Q: What does PBEsol on r2SCAN+rVV10 geometries give for a slab model of the tetragonal HfO2 (101) surface (P42/nmc, free-standing, 6 cation layers) (indexed on a 3.6 × 3.6 × 5.2 Å cell, with 2 H2O taken up on each face, doped with 2 N for O and 1 O vacancy per 45 Å² cell, dopants in the second cation layer at the face with the lower vacuum level before doping) (remark: the same calculation in r2SCAN+rVV10 missed its lab check; includes the doped film's leaving its phase)?
A: The segregation energy (mid-slab reference, negative values favourable) is 0.026 eV per N.